DFT results

Calculations on vanadium-site Sn (Sn(V)) in intermetallic VRh3 (#221) (on 1 of 8 sublattice sites) with DFT-HSE06 yield a substitutional energy of 0.03 eV.

Calculations on a neutral O vacancy (V(O)) (next to 1 Bi and 2 Cu) in copper bismuth oxide Cu2Bi5O12 (#12) (simulation box of 38 atoms) with DFT (LDA) yield an electronic density of states near the Fermi level (within about 0.4 eV) of 0.382 states/eV per atom, a net spin magnetic moment per cell of 0.000 μB and a highest spin moment of any atom of 0.000 μB.

With r2SCAN+rVV10, we obtain for a neutral Ni-on-Cu antisite in CoNi3CuAl5 (P4mm) (40-atom cell) an electronic density of states near the Fermi level (within about 0.4 eV) of 0.368 states/eV per atom, a spin polarization near the Fermi level of 1.72 %, a net spin magnetic moment per cell of 2.78 μB and a highest spin moment of any atom of 0.794 μB.

With DFT-HSE06, we obtain for a (010)-oriented surface of rubidium sodium iodide RbNa4I5 (#12) (6.9 Å thick film) a surface energy σ of 0.19 J/m^2.

With r2SCAN+rVV10, we obtain for Pt4Ag (I4/m) an E_f of 0.02 eV atom⁻¹.

With MACE-MPA-0 (machine-learned potential), we obtain for intermetallic RuNi2Cu (#123) an elastic constant C44 of 119.8 GPa, a Hill-averaged Poisson ratio of 0.297, a polycrystalline longitudinal elastic wave velocity vl of 5.604 km s⁻¹, a vt (polycrystal) of 3.010 km s⁻¹ and a Debye temperature ΘD from the average sound velocity of 436.6 K.

With DFT-PBEsol, we obtain for In-site Al (Al(In)) (site 1 of 2) in intermetallic MnPt12In3 (#123) (on 1 of 6 sublattice sites) a substitutional energy of -1.23 eV.

Calculations on a neutral Pt vacancy (V(Pt)) (site 3 of 3) in intermetallic Ca2Pt4AgGa3 (#115) (simulation box of 40 atoms) with TM yield an electronic density of states near the Fermi level (within about 0.4 eV) of 0.364 states/eV per atom.

With DFT-PBEsol, we obtain for intermetallic Co3CuAl2 (#99) a cell length a of 2.791 Å and a cell length c of 8.754 Å.

In the lab, undoped CdTe (F-43m) shows a band gap of 1.49 eV (300 K). Calculations on Te-site Sn (Sn(Te)) in zincblende CdTe (on 1 of 16 sublattice sites) with DD-r2SCANH yield a calculated widest gap in the density of states around EF of 0.436 eV, a net spin magnetic moment per cell of 2 μB and a highest spin moment of any atom of 0.455 μB.

With PBEsol+DMFT, we obtain for a (100)-oriented surface of thallium nickel oxide TlNiO3 (#62) (8.0 Å thick film) a max. long-lived d moment (PM state) of 1.007 μB and a largest instantaneous d-electron local moment of 1.432 μB.

Calculations on intermetallic PtPd5Ag4 (#123) with MACE-MPA-0 (machine-learned potential) (remark: without LO-TO splitting) yield a highest Γ-point phonon frequency of 170 cm-1.

Calculations on intermetallic MnNi5Al2 (#139) with PBEsol+DMFT yield a max. long-lived d moment (PM state) of 3.543 μB and a largest instantaneous d-electron local moment of 3.701 μB.

With DFT-HSE06, we obtain for Pt-site Ir (Ir(Pt)) (next to 3 Pd and 9 Pt) in intermetallic Pt6Pd2Cu (#187) (4.17% Ir-doped) (remark: doubtful) an electronic density of states near the Fermi level (within about 0.4 eV) of 0.826 states/eV per atom.

With r2SCAN+D3(BJ), we obtain for Se-site I (I(Se)) in Ge2 S3 Se1 (#8) (on 1 of 6 sublattice sites) a cell length a of 10.77 Å, a lattice parameter b of 5.951 Å, a cell length c of 6.074 Å, a doped-site bond distance d_avg, averaged over the 2 nearest neighbours of 2.742 Å and a volume change per atom of 2.091 %.

Calculations on intermetallic SrCuGa6 (#123) with DFT-r2SCAN yield a cell length a of 4.381 Å, a cell length c of 7.869 Å, a density of 6.260 g/cc, a mean nearest-neighbour distance of 2.629 Å and a mean bond length at the Sr site for 16-fold coordination of 3.379 Å.

Calculations on O-site P (P(O)) (site 2 of 3) in Cs3 H1 O8 Se2 (#12) (3.12% P-doped) with DFT-PBEsol yield a net spin magnetic moment per cell of 1 μB and a highest spin moment of any atom of 0.140 μB.

With HISS+SOC, we obtain for the (110) surface of HfPtNiIn (F-43m) (4.5 Å film) a workfunction of 4.32 eV.

Calculations on the (11-20) surface of K3Cl2I (P-3m1) (9.2 Å film) with DFT (LDA) yield a valence band maximum below the vacuum level of 5.45 eV.

Calculations on Cd-site Ga (Ga(Cd)) in cadmium mercury selenide CdHg3Se4 (#121) (on 1 of 4 sublattice sites) with PET-MAD-S 1.6 (machine-learned potential) yield a substitutional energy of -0.05 eV.

Calculations on a nanosheet of In8 S3 Se3 Te2 (#8) (1-layer-thick film) with SevenNet-l3i5+D3(BJ) (machine-learned potential) yield an E_f of -0.41 eV atom⁻¹.

Calculations on the barium platinum oxide Ba4PtO6 (#167) with DD-r2SCANH yield a calculated widest gap in the density of states around EF of 4.120 eV and a calculated occupied-unoccupied gap of 4.120 eV.

With r2SCAN+rVV10, we obtain for the neutral Ge self-interstitial (Ge(i)) in Ge2 Hf1 O8 Ti1 (#8) (simulation box of 36 atoms) a net spin magnetic moment per cell of 2 μB and a highest spin moment of any atom of 0.638 μB.

Calculations on a (100)-oriented surface of intermetallic CaAg3In (#107) (10.3 Å thick film) with DFT-HSE06 (remark: doubtful: it includes the strain energy of another functional's geometry) yield a surface energy σ of 0.71 J/m^2.